First-principles data

We ran PET-OMat-S (machine-learned potential) on a (100)-oriented surface of Co3Si (space group I4/mmm) (thickness t = 3.5 Å) and found that its surface energy is 2.29 J/m2.
When the (100) surface of Zr2FeSi2 (space group P4/mbm) (12.3 Å film) is calculated with r2SCAN+rVV10, the density of states within about 0.2 eV of the Fermi level is 0.598 states/eV per atom.
We ran r2SCAN meta-GGA on HfRuCo4 (space group F-43m) and found that its volume is 12.7 Å³/atom.
We ran r2SCAN meta-GGA on a (110)-oriented surface of W4Mo3 (space group C2/m) (thickness t = 4.3 Å) and found that its mean distance to the nearest neighbour is 2.488 Å, its distance between the film's outermost nuclei is 3.070 Å and its shortest distance between two atoms is 2.449 Å.
When a (11-20)-oriented surface of KTaO3 (space group R-3) (thickness t = 10.9 Å) is calculated with DFT (PBEsol), the electron affinity is 2.11 eV.
We ran HSE06 hybrid DFT on a Ni_Pd center in PdPbF6 (space group R-3m) (1 out of 4) and found that its computed widest gap near the Fermi level is 2.888 eV and its computed gap between filled and empty levels is 2.888 eV.
When In4Al2P3SbAs2 (space group R3) is calculated with r2SCAN meta-GGA, the volume is 26.0 Å³/atom.
We ran optB88-vdW on a (100)-oriented surface of CaCuAl (space group I4/mmm) (thickness t = 6.5 Å) (remark: doubtful) and found that its density of states within about 0.2 eV of the Fermi level is 0.383 states/eV per atom.